In2Sc3N5 [C2/m]
functional: DFT (PBEsol)
GH: 123.5 GPa
Hill-averaged Young's modulus: 306.6 GPa
νH: 0.242
aggregate compressional wave velocity VP: 7.673 km/s
isotropic aggregate VS: 4.479 km/s

CrVO4-type AlPO4
functional: DD-r2SCANH
calculated VBM–CBM gap: 9.46 eV
measured: AlPO4 (phase not stated): optical gap 8.1 eV

CsHF [C2/m], +1.5% uniaxial strain along [100]
functional: DFT-LDA
remark: doubtful: it relaxed to a cell whose proportions differ from the given one's by over 8%
average volume per atom: 20.3 Å³ per atom

orthorhombic Mg2In [Pmmn]
functional: HSE06 hybrid DFT
calculated VBM–CBM gap: 0.00 eV
measured: Mg2In (P-62m): band gap 0 eV (a metal, no gap)

trigonal Mg3Cd2HgTe6 [P3m1]
functional: r2SCAN+SOC
calculated VBM–CBM gap: 0.70 eV

orthorhombic Cs2MgI3Cl [Immm]
functional: DFT (PBEsol)
compression modulus: 16 GPa

rhombohedral KY2FeO6 [R-3]
functional: DFT (PBEsol)
remark: doubtful
calculated VBM–CBM gap: 0.93 eV

tetragonal Rh3Ga2Al [P4/mmm]
functional: DFT (PBEsol)
volumetric mass density: 9.873 g cm⁻³
mean NN distance: 2.584 Å
length of lattice vector a: 2.986 Å
cell length c: 8.961 Å
⟨d⟩ from the Rh site to its 8 NNs: 2.586 Å